Simulation summary

- hexagonal SrGa2 (space group P6/mmm), neutral vacancy on the Ga sublattice, 24-atom cell: BLYP density of states within about 0.4 eV of the Fermi level 0.469 states/eV per atom